Simulation summary

With r²SCAN, we obtain for Cl replacing Al at the Σ3 (112) symmetric tilt boundary about [11̄0] in Cu3Au-type Al₃Sc (most stable site, one solute atom per 1.64 nm²) a solute-to-nearest-Sc distance for the Cl solute of 2.65 angstrom, a solute-to-nearest-Al distance for the Cl solute of 2.77 angstrom, a q_Bader of the Cl solute of -0.94 e and a Voronoi cell volume of the Cl solute of 19.6 Å3.